BeThO3 (P2_1); r²SCAN+rVV10; net magnetic moment μ 0.0 μB per atom
NaCaLaN2 (P3m1); r²SCAN+rVV10; net magnetic moment μ 0.0 μB per atom